Simulation summary

One impact of a neutral 50 eV Ar atom on chlorinated monoclinic HfO2(-111), with 2.3 terminal Cl and 6.9 bridging Cl per nm² (incident along the normal, aimed at a point 0.1 Å from the highest Hf atom, on a line that passes 0.10 Å from Hf at the top and 1.27 Å from O 1.5 Å below the top, slab at 0 K) was studied in r2SCAN molecular dynamics (remark: one trajectory, not a mean), where its final kinetic energy of the remaining atoms after 473 fs equals 8.16 eV, its change in potential energy ΔU at the end of the trajectory, t = 473 fs equals 9.25 eV and its energy extracted by the damping forces emulating the rest of the solid over the whole 473 fs run equals 13.19 eV.